Calculations on Ag16Zn15MnF48 (I4/mmm) with DFT (r2SCAN) yield a mean atomic volume of 12.7 Å^3/atom.
With r2SCAN+U, we obtain for TiMnO₃F (Cc) a magnetization M of 0.67 μB/atom.